Calculated properties

Compound  Space group  Case  Method  Change in volume [%]
HfTiNbN3  I4mm  at 1.5 GPa  r²SCAN  -0.537
Pb2SnSTe2  P3m1  at 1.5 GPa  r²SCAN  -3.799
Zr2As  I4/mmm  at 16 GPa  r²SCAN  -9.591
Al3P2As  I-4m2  at 2 GPa  r²SCAN  -2.196
CuCrSe2 (copper chromium diselenide)  R3m  at 5 GPa  r²SCAN  -5.220
Sn3Ge2SiN8  R3m  at 3 GPa  r²SCAN  -1.303
Pt2AuZn3  P4/mmm  at 3 GPa  r²SCAN  -1.709
Ga6Se5S  P3m1  at 3 GPa  r2SCAN+D3(BJ)  -7.398
GeSi5  I-4m2  at 2 GPa  r²SCAN  -2.036
BaCaAu2Ag2  P-3m1  at 2 GPa  r²SCAN  -3.632
Ge4SSeTe2  R3m  at 6 GPa  r²SCAN  -12.28
TeO2  Fdd2  at 15 GPa  HSE06  -21.84
Ti2Pt2NiCuAl2  P-4m2  at 10 GPa  PBEsol  -4.717
Cu2ZnBr4  P-42m  at 3 GPa  HSE06  -9.522
HfMoS3Te  P3m1  at 0.5 GPa  r2SCAN+D3(BJ)  -1.296
L1₁-ordered PtCu  -  at 6 GPa  r²SCAN  -2.548